Computed values

Formula  Theory  Remark  Result
InAs(110) [F-43m]/CuGaTe2(110) [I-42d]  r²SCAN+rVV10 with HSE06 band edges  this method missed its lab check  band offset CBM(InAs) − CBM(CuGaTe2) -1.09 eV
InSb(100) [F-43m]/CdTe(100) [F-43m], coincidence cell 2  r²SCAN+rVV10 with HSE06 band edges  this method missed its lab check  band offset CBM(InSb) − CBM(CdTe) -0.75 eV